DFT results

Formula & Space group & Functional & Result \\
\hline
Y3AlC & Pm-3m & r²SCAN & stiffness matrix element C11 185 GPa; stiffness matrix element C12 33.2 GPa; stiffness matrix element C44 65.7 GPa \\
Fe10OF19 & Amm2 & r2SCAN+U & ΔHf -2.48 eV per atom \\